1. MgHgSe2 in Pmn21, #31: LDA lowest zone-center optical phonon frequency (negative if imaginary) 24.52 cm⁻¹
2. MgLaPt in P4/nmm, #129: MACE-MPA-0 (machine-learned potential) lowest zone-center optical phonon frequency (negative if imaginary) 55.43 cm⁻¹
3. InMnGaF6 in P312, #149: PBEsol0 lowest zone-center optical phonon frequency (negative if imaginary) 52.21 cm⁻¹
4. Rb5ClI4 in Immm: r²SCAN lowest zone-center optical phonon frequency (negative if imaginary) 15.93 cm⁻¹, average high-frequency dielectric constant 2.579, direction-averaged n(0) 1.606
5. titanium disulfide (TiS2) in P42/mnm, #136, pressurized to 6 GPa: r²SCAN lowest zone-center optical phonon frequency (negative if imaginary) -28.16 cm⁻¹
6. Ba2As in I4/mmm, #139: MACE-MPA-0 (machine-learned potential) lowest zone-center optical phonon frequency (negative if imaginary) 22.45 cm⁻¹
7. MgTa2Sn in P4/mmm, #123: optB86b-vdW lowest zone-center optical phonon frequency (negative if imaginary) 117.4 cm⁻¹
8. TiIr2Ga in Fm-3m, #225: HSE12 lowest zone-center optical phonon frequency (negative if imaginary) 20.98 cm⁻¹
9. Ti4C2SbAs in P-6m2, #187: PBEsol lowest zone-center optical phonon frequency (negative if imaginary) 90.79 cm⁻¹, basal-plane resistivity due to electron-phonon scattering at 300 K 24.01 μΩ-cm, phonon-limited resistivity along the c axis at 300 K 57.88 μΩ-cm, λ 0.467, electron mean free path at 300 K 4.881 nm
10. LuScZnIn in I4/mmm, #139, ε_biax = -1.5% in the (110) plane: PET-MAD-S 1.6 (machine-learned potential) lowest zone-center optical phonon frequency (negative if imaginary) 66.81 cm⁻¹
11. PtSeTe in P-3m1, #164, under uniaxial strain of -2.25% in the [1-100] direction, other dimensions fixed: r2SCAN+D3(BJ) lowest zone-center optical phonon frequency (negative if imaginary) 36.97 cm⁻¹
12. KAgF2 in P63/mmc, #194, ε_biax = -1.5% in the (11-20) plane: r²SCAN lowest zone-center optical phonon frequency (negative if imaginary) 30.92 cm⁻¹, average high-frequency dielectric constant 2.563, direction-averaged n(0) 1.601
13. Ge3Si in Pmma, +1.5% biaxial strain in the (010) plane: PBEsol lowest zone-center optical phonon frequency (negative if imaginary) 66.26 cm⁻¹
14. rhombohedral tricalcium silicate in R3m, #160: PBEsol lowest zone-center optical phonon frequency (negative if imaginary) 71.12 cm⁻¹
15. GaAl2BP4 in Amm2, #38: r²SCAN lowest zone-center optical phonon frequency (negative if imaginary) 90.77 cm⁻¹, mean κ_lat (T = 300 K) 32.45 W m-1 K-1, average lattice thermal conductivity of the isotopically pure crystal at 300 K 33.42 W m-1 K-1
16. NaAgC2 in P4/mmm, #123: PBEsol lowest zone-center optical phonon frequency (negative if imaginary) 90.57 cm⁻¹, average high-frequency dielectric constant 4.188, direction-averaged n(0) 2.046
17. Mo2SiC in Imm2: HSE06 lowest zone-center optical phonon frequency (negative if imaginary) 164.2 cm⁻¹
18. AgIn5S4Se4 in P-42m, #111: PET-OMat-S (machine-learned potential) lowest zone-center optical phonon frequency (negative if imaginary) 32.37 cm⁻¹, mean κ_lat (T = 300 K) 1.660 W m-1 K-1, in-plane (⊥ c) lattice thermal conductivity at 300 K 2.004 W m-1 K-1, lattice thermal conductivity in the c direction at 300 K 0.970 W m-1 K-1, average lattice thermal conductivity of the isotopically pure crystal at 300 K 1.668 W m-1 K-1
19. SrMg2Zn2 in C2/m, #12: HSE06 lowest zone-center optical phonon frequency (negative if imaginary) 79.63 cm⁻¹
20. Rb4ClBr3 in Pm-3m, #221, uniaxially strained by +1.2% along [110]: r²SCAN lowest zone-center optical phonon frequency (negative if imaginary) 31.63 cm⁻¹
21. Cd6SeSTe4 in C2, #5: PET-OMAD-S (machine-learned potential) lowest zone-center optical phonon frequency (negative if imaginary) 14.35 cm⁻¹
22. rock-salt zinc selenide, ε_biax = +2% in the (001) plane: HSE06 lowest zone-center optical phonon frequency (negative if imaginary) -74.45 cm⁻¹
23. LiYAuIn in F-43m, #216: MACE-MPA-0 (machine-learned potential) lowest zone-center optical phonon frequency (negative if imaginary) 104.6 cm⁻¹
24. MoS2 in P42/mnm: r²SCAN lowest zone-center optical phonon frequency (negative if imaginary) -52.21 cm⁻¹